Calculated properties

compound; system; method; remark; result
Ge (germanium); C_Ge–Bi_Ge pair, at the measured lattice, charge +1, atom: C with 3 Ge at 2.08 Å and 1 Bi at 2.39 Å, part of the defect; r2SCAN ΔSCF; "such values missed their lab check; one k-point can split like atoms by about 0.3 eV; less sure, as charge may have moved towards the hole"; "C 1s XPS chemical shift vs. C on the Ge site (q = 0) 0.19 eV; C 1s XPS shift due to final-state effects (referenced to carbon substituting for germanium in the 0 charge state) -0.12 eV"
Zr single adatom on anatase TiO2 (101), no adsorbates; -; transition-state theory on r2SCAN+rVV10; "this method missed its lab check on barriers; the adatom is metastable, as it's lower once it enters or rearranges the surface; the program warned about an electronic state; assumes that the spin changes freely along the path"; "hopping rate per path in the easiest direction at 25 °C 9.4e-21 s⁻¹; hopping rate per path in the easiest direction at 100 °C 3.5e-14 s⁻¹; hopping rate per path in the easiest direction at 250 °C 1.1e-06 s⁻¹; hopping rate per path in the easiest direction at 400 °C 0.016 s⁻¹"
the reaction Al(hfac)I2* → AlI2* + hfac* on Al/Cu-terminated θ-CuAl2(101); hfac: hexafluoroacetylacetonate; harmonic transition-state theory on optB88-vdW//rev-vdW-DF2; "the same calculation in rev-vdW-DF2 missed its lab check on barriers; DFT didn't follow the whole path"; "log10(kf/s⁻¹) at 200 °C 6.6; log10(kf/s⁻¹) at 300 °C 7.8; log10(kf/s⁻¹) at 400 °C 8.6; log10 of the reaction probability per gas-surface collision at 300 °C 0.0"
conversion of [TaO(OH)4(H2O)]⁻ by C2H4O3 into [Ta(C2H2O3)(OH)4]⁻ plus 2 H2O in aqueous solution; ligand, in any protonation state: glycolate; r2SCAN-D4/SMD//B3LYP-D4 with no outer waters; not checked against measurements, and ωB97M-V/SMD's mean absolute error on binding constants is 9.3 log units; log K value for the reaction at 25 °C 12.0
Ge-Si bond breaking by acid hydrolysis (H3O⁺, aqueous) in the Ge(SiH3)2(OH)-SiH3 cluster model of SiGe; reactants plus 3 explicit H2O, etchant conc. 1 M, direct non-adduct route; PBE0-D3(BJ)/SMD//B3LYP-D4; "this method missed its lab check; the change with temperature is unreliable; probably too high, as the hydronium must stay beside the bond; ωB97M-V's barriers for Ge and SiGe are far above those from measured etch rates"; "log10 of the pseudo-first-order Eyring rate constant per bond in s⁻¹ at 80 °C and 1 mol/L etchant -14.8; log10 of the pseudo-first-order Eyring rate constant per bond in s⁻¹ at 160 °C and 1 mol/L etchant -11.5"
rhombohedral bismuth selenide; Pd_i; r2SCAN+rVV10; -; "closest palladium–selenium distance, charge state +1 2.67 angstrom; closest palladium–selenium distance, charge state 0 2.56 angstrom"
β-Si3N4(0001) with NH2 and NH coverages of 6.0 and 6.0 nm⁻²; band of the N-H stretch of hydrogen-bonded NH2 bonded to Hf and Si (one mode per cell) at the reacting site before the step N-H* + N-HfCl3* → (N)2HfCl2* + HCl (earlier: HfCl4 binds at N-H and loses Cl as HCl), supercell cross-section 1.5 nm²; DFT-PBEsol; not checked against measurements; surface-normal component of the infrared intensity per cell 42 km/mol
single adatom of Ni at a step of type A (square microfacet) on Ti(0001); -; r2SCAN+rVV10; this method missed its lab check on metal adatoms; adatom adsorption energy at the lower step edge, referenced to the isolated atom (negative if bound) -5.367 eV